Mn2CsGeI8 (space group No. 12) was studied in r²SCAN+U+rVV10, where its magnetization equals 0.21 T and its P(EF) equals 23 %. Bi13O20 (space group No. 197) was studied in DFT-r2SCAN, where its magnetization equals 0.021 T. Hf3Mn2Ni (space group P4/mmm) was studied in DFT-r2SCAN, where its magnetization equals 0.013 T and its P(EF) equals -26 %. Within r²SCAN+rVV10, La8Bi5As (space group I-4) is found to have a magnetization of 0.098 T and a P(EF) of -24 %.